Relaxed structures from a DFT study of an As vacancy near the interface of Al2O3 on Ga-terminated GaAs(001)

They can include metastable forms and reference structures, such as a clean host or a free molecule. Learned potentials proposed many of the starting structures, and made any amorphous part.

A periodic cell (Al56As47Ga56H2O95, charge -2, net moment 1 μB), relaxed in r2SCAN:
256
Lattice="11.3358 0 0 0 11.3358 0 -0.0466 0.1965 31.2178" pbc="T T T"
O 1.717 4.064 0.249
Ga 8.66 8.696 0.152
Ga 2.584 8.813 0.226
Ga 8.164 2.743 0.254
Ga 5.798 5.489 0.31
Ga 0.135 11.241 0.31
Ga 5.271 0.464 0.487
Ga 2.856 2.892 0.988
As 9.819 4.284 1.367
As 1.266 7.141 1.459
As 7.067 7.249 1.471
As 4.109 10.042 1.696
As 9.897 10.043 1.73
As 1.337 1.312 1.911
As 6.971 1.448 1.865
As 4.372 4.428 1.942
Ga 8.46 5.72 2.911
Ga 11.215 2.944 2.983
Ga 2.693 5.822 3.029
Ga 11.296 8.511 3.045
Ga 5.61 8.58 2.993
Ga 8.448 0.022 3.189
Ga 5.698 2.945 3.325
Ga 2.784 11.322 3.294
As 1.329 4.319 4.431
As 9.852 7.098 4.433
As 4.165 7.199 4.445
As 9.846 1.534 4.493
As 7.002 9.926 4.512
As 4.204 1.479 4.603
As 7.136 4.408 4.557
As 1.323 9.893 4.574
Ga 11.254 0.064 5.91
Ga 2.732 2.912 5.934
Ga 11.266 5.71 5.897
Ga 5.586 5.771 5.892
Ga 8.441 8.505 5.907
Ga 8.472 2.916 5.968
Ga 2.784 8.536 5.969
Ga 5.624 11.369 5.974
As 1.334 1.461 7.34
As 7.044 1.474 7.34
As 4.186 4.328 7.306
As 1.354 7.108 7.333
As 7.004 7.137 7.345
As 9.848 9.962 7.308
As 9.883 4.31 7.362
As 4.192 9.957 7.364
Ga 5.589 2.881 8.739
Ga 11.277 8.548 8.747
Ga 11.263 2.87 8.787
Ga 2.777 5.715 8.768
Ga 8.416 5.696 8.766
Ga 5.608 8.553 8.799
Ga 2.754 11.362 8.771
Ga 8.459 11.385 8.762
As 4.182 1.45 10.139
As 1.361 4.286 10.149
As 9.845 7.126 10.133
As 9.85 1.454 10.207
As 7.007 4.262 10.172
As 4.177 7.134 10.193
As 1.351 9.939 10.194
As 7.045 9.984 10.164
Ga 2.741 2.834 11.56
Ga 5.591 5.689 11.594
Ga 11.269 5.709 11.555
Ga 8.45 8.542 11.579
Ga 5.624 11.4 11.582
Ga 11.274 11.366 11.631
Ga 8.404 2.851 11.657
Ga 2.764 8.526 11.675
As 4.126 4.247 12.942
As 7.034 7.111 12.941
As 1.362 1.454 13.027
As 9.887 4.287 12.977
As 1.312 7.059 13.031
As 9.883 9.908 13.014
As 4.248 9.989 12.995
As 6.976 1.431 13.096
Ga 2.898 0.122 14.432
Ga 2.587 5.45 14.428
Ga 8.585 5.825 14.375
Ga 5.644 8.521 14.406
Ga 5.487 2.912 14.453
Ga 11.274 2.892 14.464
Ga 11.281 8.498 14.515
Ga 8.366 11.188 14.48
As 4.056 6.983 15.544
As 7.013 4.445 15.611
As 1.595 9.92 15.746
As 9.814 1.374 15.783
As 9.566 7.452 15.922
As 4.162 1.538 16.025
As 1.099 4.343 16.022
Ga 6.708 9.189 16.501
Ga 8.157 2.785 16.895
Ga 5.706 6.011 16.989
Ga 0.178 11.421 16.988
Ga 2.856 8.216 17.227
Ga 5.859 0.142 17.321
Ga 2.273 2.73 17.516
Ga 10.957 6.522 17.726
O 6.494 7.654 17.689
O 6.906 1.715 17.931
O 1.173 7.703 17.912
O 1.208 1.262 18.16
H 5.094 5.178 18.16
O 8.598 3.623 18.469
O 11.083 10.436 18.492
O 4.126 8.399 18.615
O 4.601 11.124 18.739
O 11.147 5.039 18.856
O 2.758 3.779 19.062
O 10.286 7.664 19.131
Al 0.439 8.876 19.07
Al 5.949 7.814 19.431
O 1.993 10.014 19.408
Al 7.437 2.441 19.517
Al 0.963 0.127 19.59
Al 9.884 3.913 19.692
Al 3.677 9.684 19.765
Al 1.221 4.763 19.994
O 7.539 6.996 20.05
Al 5.188 0.566 20.147
Al 4.317 3.725 20.092
O 6.228 3.799 20.052
O 6.894 0.676 20.338
O 0.219 3.166 20.324
O 5.234 6.365 20.343
O 1.924 6.498 20.321
O 8.969 2.393 20.446
Al 9.112 7.622 20.437
O 6.107 9.318 20.485
O 4.357 2.044 20.711
Al 6.97 5.416 20.681
O 8.961 5.015 20.841
O 10.847 11.385 20.805
O 0.302 8.776 20.884
O 1.803 0.983 21.021
Al 3.585 6.642 20.982
O 8.848 9.333 20.981
O 3.729 8.435 21.17
Al 7.413 10.435 21.188
O 4.177 10.896 21.25
O 3.44 4.693 21.286
Al 9.685 1.197 21.393
Al 0.631 7.088 21.469
O 0.304 5.273 21.637
Al 10.447 9.854 21.616
Al 0.857 2.309 21.683
Al 3.341 1.095 21.835
O 9.981 7.176 22.049
O 8.597 0.186 22.243
Al 4.99 9.298 22.172
Al 9.955 5.3 22.353
O 6.739 5.287 22.472
O 10.745 1.904 22.651
O 2.147 2.847 22.8
O 6.488 10.333 22.835
O 3.577 6.528 22.927
Al 3.062 4.53 23.018
O 6.019 7.908 23.032
O 1.087 7.62 23.123
O 6.684 2.146 23.227
O 9.004 3.901 23.301
Al 5.409 6.223 23.322
Al 7.211 3.858 23.435
O 10.729 9.716 23.389
O 3.978 0.886 23.479
O 3.721 9.415 23.627
Al 7.645 0.366 23.737
O 4.684 4.343 23.668
Al 10.671 7.633 23.825
Al 2.702 7.897 23.786
Al 9.825 2.525 24.021
O 10.612 5.836 24.019
Al 7.108 8.912 24.069
Al 5.34 1.693 24.248
O 1.496 0.742 24.254
Al 0.381 10.729 24.483
Al 3.081 10.907 24.478
Al 1.552 2.634 24.59
O 2.073 4.492 24.558
O 8.214 10.232 24.606
O 8.782 7.846 24.671
O 8.753 1.428 24.83
O 11.169 3.127 24.971
O 6.857 4.244 25.124
O 5.315 6.304 25.086
O 1.747 9.768 25.077
O 6.402 0.541 25.191
Al 5.046 4.474 25.437
Al 10.898 4.847 25.393
O 2.38 7.228 25.501
Al 9.492 9.42 25.468
O 4.727 2.666 25.561
O 11.022 8.167 25.598
O 6.103 8.982 25.622
O 10.602 10.82 25.83
Al 2.276 5.5 26.014
O 3.979 11.411 25.962
Al 1.344 8.488 26.229
O 9.421 5.148 26.341
Al 5.874 7.36 26.34
Al 7.787 1.182 26.394
O 2.043 2.334 26.362
Al 5.646 10.555 26.356
Al 8.997 7.143 26.48
Al 3.714 1.751 26.605
Al 7.636 4.601 26.675
O 3.772 4.887 26.667
O 0.653 5.268 26.737
O 7.372 6.537 26.803
O 7.939 2.81 27.034
O 8.899 8.948 27.086
O 6.681 0.186 27.598
O 4.637 7.251 27.594
Al 10.537 11.104 27.554
O 9.075 0.706 27.803
Al 0.875 2.315 27.753
O 6.079 4.556 27.768
O 2.094 9.023 27.77
O 4.843 9.855 27.848
O 0.708 0.572 28.013
O 10.691 3.175 27.984
O 9.955 6.939 27.995
Al 10.416 5.196 28.088
O 4.356 1.701 28.227
Al 4.53 5.556 28.264
Al 9.03 2.668 28.422
Al 3.759 8.555 28.388
O 11.013 9.724 28.52
O 8.661 4.526 28.765
Al 9.662 8.567 28.753
Al 4.84 11.335 28.761
Al 1.429 10.366 28.909
O 1.868 2.848 29.111
O 3.084 5.369 29.167
Al 7.702 11.47 29.2
Al 6.978 4.867 29.27
O 3.029 11.301 29.285
Al 3.138 1.727 29.534
O 0.125 5.364 29.57
O 5.72 6.048 29.719
O 8.424 9.85 29.703
Al 1.73 4.578 29.796
O 8.295 1.857 29.87
O 3.542 8.476 30.069
O 6.019 11.461 30.075
H 10.779 0.944 30.391
O 9.789 7.733 30.461
O 1.188 10.138 30.696
O 6.893 4.205 30.897
O 3.941 1.965 31.059
Ga 10.862 6.264 31.127

A periodic cell (Al56As47Ga56H2O95, charge -2, net moment 1 μB), relaxed in r2SCAN:
256
Lattice="11.3358 0 0 0 11.3358 0 -0.0466 0.1965 31.2178" pbc="T T T"
O 1.729 4.08 0.229
Ga 8.651 8.691 0.161
Ga 2.563 8.819 0.24
Ga 8.154 2.734 0.276
Ga 5.78 5.493 0.343
Ga 0.115 11.248 0.322
Ga 5.252 0.465 0.492
Ga 2.843 2.898 0.99
As 9.8 4.283 1.389
As 1.246 7.147 1.477
As 7.048 7.256 1.489
As 9.875 10.048 1.742
As 4.083 10.051 1.709
As 1.316 1.326 1.917
As 6.944 1.448 1.88
As 4.348 4.431 1.968
Ga 8.435 5.722 2.941
Ga 11.191 2.945 3.019
Ga 5.584 8.591 3.019
Ga 2.668 5.829 3.065
Ga 11.269 8.516 3.073
Ga 8.418 0.021 3.216
Ga 2.753 11.333 3.314
Ga 5.669 2.945 3.356
As 9.808 1.542 4.521
As 1.295 4.33 4.463
As 9.82 7.103 4.461
As 4.134 7.216 4.477
As 6.965 9.934 4.542
As 4.166 1.488 4.632
As 7.102 4.415 4.586
As 1.29 9.908 4.599
Ga 11.209 0.07 5.949
Ga 11.23 5.717 5.94
Ga 5.553 5.783 5.932
Ga 8.399 8.505 5.943
Ga 5.582 0.047 6.015
Ga 2.691 2.92 5.975
Ga 8.432 2.926 6.013
Ga 2.749 8.557 6.011
As 4.144 4.343 7.342
As 9.794 9.966 7.34
As 1.278 1.478 7.379
As 6.995 1.49 7.385
As 9.838 4.324 7.411
As 1.309 7.13 7.37
As 6.965 7.144 7.396
As 4.146 9.985 7.413
Ga 5.54 2.905 8.795
Ga 2.736 5.738 8.805
Ga 8.378 5.705 8.84
Ga 5.569 8.579 8.846
Ga 11.224 8.564 8.796
Ga 2.688 11.389 8.828
Ga 8.396 11.379 8.805
Ga 11.193 2.865 8.85
As 4.109 1.493 10.193
As 1.3 4.314 10.179
As 6.974 4.258 10.245
As 4.127 7.163 10.231
As 9.793 7.164 10.209
As 1.267 9.975 10.244
As 6.992 9.997 10.231
As 9.788 1.418 10.264
Ga 5.529 0.081 11.628
Ga 2.666 2.894 11.62
Ga 11.214 5.717 11.605
Ga 5.59 5.758 11.626
Ga 8.302 2.745 11.734
Ga 2.695 8.573 11.693
Ga 8.446 8.614 11.697
Ga 11.153 11.317 11.763
As 4.085 4.357 12.949
As 9.828 4.223 12.964
As 6.958 7.214 13.027
As 4.179 9.975 13.038
As 1.278 1.495 13.07
As 1.242 7.115 13.084
As 6.876 1.339 13.216
As 9.635 10.078 13.263
Ga 8.442 5.728 14.248
Ga 2.834 0.147 14.414
Ga 5.376 2.89 14.373
Ga 11.153 2.867 14.547
Ga 2.768 5.74 14.464
Ga 11.23 8.684 14.456
Ga 5.812 8.84 14.632
Ga 7.484 10.857 15.098
As 6.902 4.395 15.546
As 4.092 7.251 15.83
As 1.505 9.998 15.778
As 9.653 1.431 15.876
As 1.389 4.237 15.898
As 9.819 6.978 15.851
As 4.076 1.596 16.016
Ga 0.09 0.201 16.982
Ga 8.26 3.099 17.007
Ga 5.528 5.729 17.03
Ga 6.04 0.413 17.069
Ga 0.3 5.933 17.208
Ga 2.714 8.522 17.533
Ga 2.358 2.679 17.566
Ga 8.579 6.445 17.84
O 1.002 7.617 17.874
O 6.988 2.067 18.02
O 6.755 6.832 18.035
H 4.965 4.65 18.115
O 1.252 1.207 18.196
O 8.845 4.511 18.277
O 11.183 10.289 18.431
O 4.425 8.298 18.635
O 4.925 11.113 18.551
Al 11.174 8.573 18.802
O 0.048 5.128 18.895
O 2.785 3.86 19
O 9.641 7.576 19.038
O 2.393 9.963 19.153
Al 5.91 7.576 19.505
Al 1.156 11.24 19.48
Al 10.067 4.069 19.622
Al 7.372 2.36 19.691
Al 4.073 9.683 19.698
Al 5.19 0.716 19.945
Al 4.397 4.041 19.99
O 9.108 2.431 20.052
Al 1.439 4.762 20.077
O 6.426 3.799 20.21
O 6.884 0.739 20.341
O 5.032 6.059 20.281
O 1.961 6.611 20.279
O 0.313 3.21 20.352
O 7.409 6.949 20.467
O 6.136 9.286 20.453
O 4.382 2.187 20.554
O 0.076 8.645 20.61
Al 8.963 7.677 20.683
O 10.902 11.38 20.681
O 9.079 4.957 20.915
Al 7.236 5.248 20.871
O 1.886 0.865 20.983
Al 3.545 6.701 21.019
O 3.86 8.453 21.15
O 8.82 9.404 21.058
O 4.318 10.988 21.1
Al 9.746 1.259 21.192
O 3.156 4.655 21.246
Al 7.376 10.49 21.171
Al 0.675 7.115 21.398
Al 10.48 9.893 21.529
Al 0.929 2.21 21.616
O 0.356 5.349 21.644
Al 3.453 1.146 21.725
O 8.598 0.351 22.129
O 9.928 7.176 22.137
Al 5.068 9.295 22.185
Al 10.058 5.293 22.416
O 10.755 1.905 22.536
O 6.816 5.267 22.593
O 2.16 2.784 22.789
O 6.526 10.358 22.815
O 3.584 6.567 22.904
Al 3.01 4.489 22.998
O 1.106 7.714 23.026
O 6.063 7.903 23.036
O 6.711 2.156 23.246
O 9.057 3.891 23.343
Al 5.413 6.216 23.323
O 10.811 9.771 23.27
O 4.026 0.874 23.391
Al 7.27 3.835 23.537
O 4.658 4.388 23.608
O 3.771 9.436 23.576
Al 7.706 0.374 23.695
Al 10.713 7.633 23.814
Al 2.708 7.941 23.772
Al 9.876 2.463 23.96
O 10.701 5.84 24.053
Al 7.164 8.887 24.076
O 1.522 0.725 24.25
Al 5.363 1.642 24.239
Al 3.112 10.926 24.41
O 2.07 4.462 24.546
O 8.299 10.211 24.513
Al 0.412 10.707 24.451
Al 1.569 2.603 24.577
O 8.785 7.824 24.701
O 8.793 1.408 24.809
O 11.184 3.086 24.94
O 1.801 9.734 25.002
O 5.308 6.309 25.079
O 6.453 0.513 25.173
O 6.827 4.232 25.179
Al 5.016 4.472 25.394
Al 10.879 4.796 25.408
O 4.697 2.659 25.493
O 2.36 7.211 25.461
O 11.056 8.221 25.54
Al 9.51 9.404 25.489
O 6.144 8.983 25.618
O 10.637 10.804 25.81
O 4.012 11.422 25.898
Al 2.262 5.482 26.002
Al 1.369 8.501 26.203
O 9.399 5.139 26.332
Al 5.867 7.359 26.337
Al 7.815 1.162 26.387
O 2.044 2.322 26.353
Al 5.663 10.553 26.352
Al 8.96 7.12 26.492
Al 3.717 1.747 26.581
O 3.77 4.88 26.642
Al 7.614 4.58 26.735
O 0.647 5.235 26.732
O 7.344 6.524 26.831
O 7.934 2.787 27.028
O 8.895 8.942 27.084
Al 10.555 11.103 27.54
O 4.628 7.254 27.585
O 6.7 11.506 27.586
Al 0.873 2.318 27.747
O 2.094 9.038 27.741
O 9.093 0.7 27.782
O 6.054 4.534 27.806
O 4.825 9.861 27.824
O 0.713 0.574 28.008
O 10.678 3.173 27.976
O 9.958 6.939 27.975
Al 10.401 5.192 28.093
O 4.352 1.687 28.202
Al 4.514 5.554 28.261
Al 9.021 2.652 28.421
Al 3.748 8.556 28.381
O 11.015 9.718 28.505
O 8.621 4.525 28.733
Al 9.661 8.567 28.762
Al 4.818 11.324 28.767
Al 1.426 10.365 28.919
O 1.87 2.861 29.092
O 3.026 5.413 29.101
Al 7.69 11.462 29.206
Al 6.946 4.862 29.302
O 3.019 11.308 29.282
Al 3.135 1.737 29.523
O 0.094 5.356 29.575
O 5.676 6.035 29.74
O 8.421 9.847 29.698
Al 1.712 4.593 29.78
O 8.28 1.849 29.864
O 3.507 8.508 30.056
O 6.004 11.454 30.07
H 10.764 0.939 30.388
O 9.774 7.727 30.455
O 1.171 10.146 30.698
O 6.891 4.211 30.924
O 3.934 1.976 31.047
Ga 10.848 6.258 31.149

A periodic cell (Al56As47Ga56H2O95, charge -1), relaxed in r2SCAN:
256
Lattice="11.3358 0 0 0 11.3358 0 -0.0466 0.1965 31.2178" pbc="T T T"
Ga 8.654 8.707 0.16
Ga 2.581 8.834 0.235
Ga 8.162 2.747 0.27
O 1.719 4.085 0.251
Ga 5.792 5.504 0.329
Ga 0.123 11.262 0.315
Ga 5.264 0.479 0.479
Ga 2.855 2.904 0.978
As 9.803 4.306 1.388
As 1.252 7.17 1.475
As 7.047 7.277 1.486
As 4.094 10.072 1.708
As 9.873 10.074 1.739
As 1.32 1.344 1.914
As 6.946 1.471 1.879
As 4.349 4.452 1.952
Ga 8.437 5.751 2.922
Ga 11.2 2.975 2.996
Ga 2.67 5.85 3.042
Ga 5.589 8.612 3.008
Ga 11.271 8.546 3.053
Ga 8.422 0.053 3.206
Ga 2.759 0.02 3.3
Ga 5.673 2.976 3.334
As 9.816 7.143 4.447
As 9.815 1.578 4.509
As 1.294 4.363 4.455
As 4.13 7.24 4.464
As 6.963 9.97 4.538
As 4.166 1.524 4.615
As 7.1 4.45 4.57
As 1.288 9.939 4.586
Ga 11.217 0.11 5.923
Ga 5.549 5.814 5.904
Ga 11.223 5.76 5.912
Ga 8.407 8.553 5.924
Ga 5.571 0.082 5.991
Ga 2.693 2.955 5.95
Ga 8.436 2.968 5.98
Ga 2.742 8.584 5.982
As 6.998 1.526 7.349
As 4.14 4.379 7.327
As 9.81 10.015 7.332
As 1.282 1.517 7.365
As 9.826 4.376 7.389
As 1.298 7.172 7.354
As 6.95 7.199 7.362
As 4.118 10.027 7.394
Ga 5.539 2.924 8.745
Ga 2.67 0.086 8.821
Ga 8.408 0.106 8.768
Ga 11.205 2.93 8.799
Ga 2.719 5.776 8.77
Ga 8.361 5.778 8.788
Ga 5.549 8.627 8.801
Ga 11.235 8.615 8.784
As 4.134 1.499 10.169
As 9.786 1.512 10.223
As 6.942 4.33 10.175
As 1.299 4.355 10.158
As 4.095 7.23 10.191
As 9.776 7.225 10.177
As 6.989 10.05 10.179
As 1.249 10.023 10.291
Ga 2.679 2.896 11.549
Ga 5.499 5.765 11.544
Ga 11.21 5.795 11.55
Ga 5.591 0.124 11.612
Ga 8.34 2.917 11.639
Ga 8.392 8.662 11.635
Ga 11.111 0.096 11.746
Ga 2.711 8.608 11.719
As 4.004 4.392 12.905
As 6.954 7.164 12.908
As 1.316 1.515 13.032
As 9.848 4.337 12.953
As 6.902 1.555 13.095
As 1.192 7.183 13.058
As 4.242 10.043 13.077
As 9.597 10.099 13.23
Ga 8.473 5.82 14.29
Ga 2.85 0.197 14.45
Ga 11.258 2.977 14.443
Ga 5.39 3.054 14.351
Ga 2.475 5.564 14.416
Ga 5.546 8.461 14.464
Ga 11.162 8.675 14.507
Ga 8.008 0.124 14.862
As 6.963 4.466 15.596
As 3.995 6.96 15.63
As 9.846 1.513 15.795
As 1.548 9.975 15.762
As 4.091 1.723 15.94
As 9.585 7.335 15.901
As 1.043 4.422 16.038
Ga 7.238 8.355 16.308
Ga 6.113 0.509 16.817
Ga 8.291 2.984 16.92
Ga 0.144 0.154 16.998
Ga 5.567 5.819 17.057
Ga 2.808 8.269 17.241
Ga 2.237 2.785 17.53
O 7.046 1.851 17.847
Ga 10.981 6.458 17.773
O 6.497 7.377 17.761
O 1.121 7.71 17.907
O 1.226 1.274 18.169
H 4.942 4.9 18.165
O 5.197 11.013 18.153
O 8.643 3.767 18.52
O 11.039 10.476 18.489
O 4.061 8.366 18.638
O 11.193 5.013 18.918
Al 0.335 8.88 19.032
O 2.745 3.779 19.071
O 10.216 7.665 19.076
O 1.931 9.978 19.396
Al 7.486 2.41 19.511
Al 6.045 7.709 19.496
Al 0.961 0.136 19.593
Al 5.326 0.365 19.696
Al 9.944 3.878 19.744
Al 3.467 9.385 19.914
Al 4.387 3.653 20.018
Al 1.271 4.7 20.04
O 6.303 3.746 20.083
O 7.609 6.92 20.122
O 6.957 0.603 20.249
O 4.445 1.877 20.325
O 5.277 6.289 20.333
O 1.986 6.428 20.346
O 9.055 2.31 20.356
O 0.274 3.112 20.374
Al 9.153 7.61 20.484
O 6.196 9.2 20.519
Al 7.083 5.319 20.73
O 0.296 8.702 20.848
O 4.23 10.77 20.836
O 10.915 11.352 20.847
O 9.008 4.924 20.917
O 1.885 0.953 21.011
Al 3.643 6.481 21.019
O 8.899 9.321 20.998
Al 7.451 10.42 21.188
O 3.533 4.57 21.292
O 3.756 8.287 21.259
Al 9.729 1.167 21.403
Al 3.542 0.93 21.54
Al 0.682 7.035 21.481
Al 10.499 9.816 21.637
Al 0.923 2.245 21.739
O 0.338 5.242 21.658
O 10.014 7.138 22.07
O 8.604 0.185 22.236
Al 5.12 9.15 22.165
Al 10 5.259 22.406
O 6.793 5.231 22.505
O 10.77 1.863 22.675
O 6.51 10.275 22.815
O 2.107 2.905 22.852
O 3.601 6.438 22.942
Al 3.093 4.482 23.047
O 1.131 7.602 23.114
O 6.081 7.821 23.058
O 4.05 0.802 23.244
O 6.711 2.108 23.222
O 9.038 3.866 23.354
Al 5.449 6.135 23.358
O 10.778 9.701 23.392
Al 7.244 3.807 23.481
O 3.78 9.383 23.548
Al 7.676 0.344 23.747
O 4.732 4.312 23.672
Al 10.72 7.607 23.842
Al 2.75 7.861 23.777
O 10.66 5.815 24.048
Al 9.863 2.489 24.055
Al 7.167 8.857 24.09
O 1.554 0.732 24.237
Al 5.329 1.621 24.183
Al 3.116 10.891 24.358
Al 0.431 10.723 24.486
Al 1.576 2.648 24.614
O 2.126 4.488 24.611
O 8.258 10.199 24.586
O 8.816 7.819 24.686
O 8.774 1.398 24.849
O 11.192 3.111 25.005
O 1.808 9.735 25.009
O 5.319 6.263 25.111
O 6.421 0.51 25.168
O 6.861 4.201 25.16
Al 10.918 4.83 25.432
O 4.68 2.61 25.478
Al 5.05 4.422 25.452
O 2.424 7.215 25.504
Al 9.537 9.405 25.473
O 11.069 8.171 25.591
O 6.129 8.954 25.617
O 10.651 10.809 25.835
O 4.007 11.398 25.841
Al 2.307 5.493 26.057
Al 1.392 8.493 26.206
Al 5.877 7.337 26.349
Al 5.656 10.536 26.328
Al 7.795 1.17 26.406
O 2.043 2.304 26.374
O 9.432 5.142 26.361
Al 8.998 7.131 26.501
Al 3.706 1.701 26.566
Al 7.645 4.586 26.707
O 3.799 4.847 26.7
O 0.674 5.264 26.768
O 7.376 6.523 26.816
O 7.951 2.795 27.051
O 8.923 8.944 27.083
O 4.641 7.247 27.603
Al 10.55 11.099 27.563
O 6.688 11.503 27.586
O 9.083 0.692 27.814
Al 0.881 2.315 27.767
O 6.092 4.541 27.799
O 2.098 9.037 27.757
O 4.818 9.863 27.808
O 0.712 0.573 28.034
O 10.696 3.174 28.004
O 9.955 6.936 28.012
Al 10.416 5.195 28.114
O 4.358 1.671 28.182
Al 4.54 5.551 28.284
Al 9.037 2.661 28.441
Al 3.755 8.555 28.382
O 11.019 9.724 28.539
O 8.663 4.522 28.779
Al 9.67 8.568 28.766
Al 4.844 11.321 28.754
Al 1.434 10.369 28.923
O 1.885 2.863 29.11
O 3.071 5.406 29.162
Al 7.706 11.465 29.2
Al 6.984 4.87 29.296
O 3.037 11.304 29.291
Al 3.154 1.734 29.512
O 0.119 5.371 29.591
O 5.72 6.051 29.734
O 8.421 9.845 29.704
Al 1.731 4.595 29.797
O 8.292 1.855 29.884
O 3.532 8.51 30.065
O 6.017 11.459 30.07
H 10.768 0.961 30.395
O 9.785 7.74 30.478
O 1.186 10.162 30.712
O 6.898 4.221 30.926
O 3.948 1.988 31.042
Ga 10.859 6.274 31.145
